First-principles data

r2SCAN run on MgSc3N4 (Pm-3m) finished: calculated density = 3.99 g cm⁻³, decomposition energy (negative if stable) = 149 meV per atom, energy of cohesion = 5.80 eV atom⁻¹, N(EF) = 0.45 per eV per atom
r2SCAN run on CaGe (Cmcm) finished: calculated density = 3.80 g cm⁻³, decomposition energy (negative if stable) = -48 meV per atom, energy of cohesion = 3.74 eV atom⁻¹, N(EF) = 0.34 per eV per atom
r²SCAN+U run on monoclinic VO2 (P21/c), nonmagnetic calculation finished: calculated density = 4.74 g cm⁻³ [measured: VO2 (monoclinic, P21/c): density 4.65 g/cm³ (X-ray density)]
rev-vdW-DF2 run on ordered W0.5Mo0.5Se2 (P-6m2) finished: calculated density = 8.02 g cm⁻³, decomposition energy (negative if stable) = 1 meV per atom
r²SCAN+rVV10 run on Y4CoSc3W4O24 (Cc) finished: calculated density = 6.55 g cm⁻³, decomposition energy (negative if stable) = 4 meV per atom, energy of cohesion = 6.94 eV atom⁻¹
r2SCAN run on Sc2SiSe (Cmcm) finished: calculated density = 4.26 g cm⁻³, decomposition energy (negative if stable) = 4 meV per atom, energy of cohesion = 5.18 eV atom⁻¹, N(EF) = 0.45 per eV per atom
r²SCAN+rVV10 run on Rb2Tl2HgMn5Te8 (Pccm) finished: calculated density = 5.98 g cm⁻³, decomposition energy (negative if stable) = 14 meV per atom, energy of cohesion = 3.12 eV atom⁻¹
r2SCAN run on Li11Pt2Au2 (P4/mmm) finished: calculated density = 6.27 g cm⁻³, decomposition energy (negative if stable) = 43 meV per atom, energy of cohesion = 2.76 eV atom⁻¹, N(EF) = 0.22 per eV per atom
r2SCAN run on CaGa2O4 (P2/m) finished: calculated density = 4.91 g cm⁻³, decomposition energy (negative if stable) = 89 meV per atom, energy of cohesion = 5.07 eV atom⁻¹
r2SCAN run on TiIr2B2 (C2/m), nonmagnetic calculation finished: calculated density = 13.10 g cm⁻³, energy of cohesion = 6.80 eV atom⁻¹, N(EF) = 0.524 per eV per atom
HSE06 run on BiCuTe2 (P-3m1) finished: calculated density = 7.35 g cm⁻³, decomposition energy (negative if stable) = 46 meV per atom
r²SCAN+rVV10 run on CdBe4Te5 (P-4m2) finished: calculated density = 5.32 g cm⁻³, decomposition energy (negative if stable) = 34 meV per atom
r²SCAN+rVV10 run on HgSbAs (R3m) finished: calculated density = 7.66 g cm⁻³, decomposition energy (negative if stable) = 75 meV per atom, energy of cohesion = 2.13 eV atom⁻¹, N(EF) = 0.18 per eV per atom
r²SCAN+U run on Gd3BiTi4O14 (P21) finished: calculated density = 6.82 g cm⁻³, decomposition energy (negative if stable) = -2 meV per atom
r2SCAN run on Bi2Sb2C3H6Te5Cl2 (P1) finished: calculated density = 4.97 g cm⁻³, decomposition energy (negative if stable) = 23 meV per atom, energy of cohesion = 3.33 eV atom⁻¹
r²SCAN+rVV10 run on Cd3InAsS3 (P3m1) finished: calculated density = 5.00 g cm⁻³, decomposition energy (negative if stable) = 16 meV per atom, energy of cohesion = 3.03 eV atom⁻¹